First-principles data

formula & case & method & remark & change in initial-state Si 2p binding energy caused by the defect at one atom 3.3 Å from its centre [eV] & change in initial-state O 1s binding energy caused by the defect at one atom 3.3 Å from its centre [eV] & change in initial-state O 1s binding energy caused by the defect at one atom 3.4 Å from its centre [eV] & change in initial-state Si 2p binding energy caused by the defect at one atom 3.5 Å from its centre [eV] & defect-induced chemical shift of the silicon 2p binding energy (initial state, one atom, lower-valued of 2 environments at 3.6 Å from the defect centre) [eV] & defect-induced Si 2p BE shift without final-state effects (one atom 3.6 Å from the defect center, higher signed value of the 2 site types there) [eV] \\
\hline
SiO$_2$/4H-SiC stack with (0001) and (000-1) interfaces & Si dangling bond (backed by three O) with added Cl (charge 0; 5.0 Å into the amorphous SiO2 from the interface at the Si face (0001) of 4H-SiC; nearest its centre are Cl at 1.0 Å, Si at 1.0 Å and O at 2.1 Å) in a stack & PBEsol on HSE06 geometries & atoms' shifts narrowly missed their lab check; one small model of the interface & 0.10 & -0.13 & -0.07 & 0.06 & -0.03 & 0.09 \\